Computed values

According to r²SCAN+rVV10, the (71-5) surface of NaMnCl4 [C2/c, no. 15] (remark: perhaps lowered by a distortion) has a surface energy of 0.21 J/m².
According to r²SCAN+rVV10, the (22-1) surface of Ca2CdSe3 [Cc, no. 9] has a surface energy of 0.58 J/m².
According to r²SCAN, the (100) surface of CuScSe2 [C2/m, no. 12] has a surface energy of 0.33 J/m².
At the r²SCAN level, the (100) surface of MgHg3Te4 [P-43m, no. 215] (remark: may be polar) shows a surface energy of 0.92 J/m².